PaBiO<sub>4</sub> [#52] | DFT-r2SCAN | net spin moment 0.00 μ_B/atom
SrS<sub>3</sub> [#44] | DFT-r2SCAN | computed E<sub>g</sub>^dir 1.05 eV
ScKF<sub>4</sub> [#63] | DFT-PBEsol | ΔH<sub>f</sub> -3.63 eV per atom
NaAlSi3O8 [Pc] | DFT-HSE06 | computed E<sub>g</sub>^dir 6.94 eV